DFT results

orthorhombic Zn3Mn2O7 (#36) by r2SCAN+U → formation energy -1.74 eV per atom
Sc3SnC (Pm-3m) by r2SCAN meta-GGA → R(450 nm) 40 %, R(550 nm) 46 %, R(633 nm) 47 %, R(650 nm) 47 %
monoclinic Sr2CoRuO6 (#12) by r2SCAN+U → calculated band-gap energy 0.68 eV
rhombohedral Y3CoNi8 (#166) by r2SCAN meta-GGA → bulk modulus 137 GPa
cubic CsNa3Sr4Cl12 (#204) by HSE06 hybrid DFT → calculated Eg^dir 6.59 eV, calculated energy gap including spin-orbit interaction 6.53 eV
rhombohedral MnTi(SO4)3 (#161) by r2SCAN+U → average Bader volume per Mn atom 10.2 Å3, average Bader volume per Ti atom 6.9 Å3, average Bader volume per S atom 3.4 Å3, average Bader volume per O atom 15.9 Å3
cubic Ba2MgPuO6 (#225) by r2SCAN+U → average Bader volume per Ba atom 22.4 Å3, average Bader volume per Mg atom 4.7 Å3, average Bader volume per Pu atom 13.2 Å3, average Bader volume per O atom 13.8 Å3
orthorhombic Am2(CO3)2(C2O4)·2H2O (#38) by r2SCAN meta-GGA → net magnetic moment μ 0.27 Bohr magnetons per atom
monoclinic ScZr4Ru (#12) by r2SCAN meta-GGA → average volume per atom 21.2 Å^3/atom
monoclinic Na2MnI2Cl2 (#12) by r2SCAN+U+rVV10 → mean Bader effective charge QB of Na 0.88 e, mean Bader effective charge QB of Mn 1.34 e, mean Bader effective charge QB of I -0.73 e, mean Bader effective charge QB of Cl -0.82 e
CdNp4O12 (C2/m) by r2SCAN+U → average Bader volume per Cd atom 14.7 Å3, average Bader volume per Np atom 14.9 Å3, average Bader volume per O atom 15.8 Å3
monoclinic RbYGeSe3 (#11) by r2SCAN+rVV10 → Rb 4p electron count per atom (filled states) 6.0, centroid of the occupied Rb 4p PDOS (E_VBM = 0) -11.02 eV, Y 4d electron count per atom (filled states) 1.8, Ge 4s electron count per atom (filled states) 1.7, centroid of the occupied Ge 4s PDOS (E_VBM = 0) -7.21 eV, Ge 4p electron count per atom (filled states) 2.2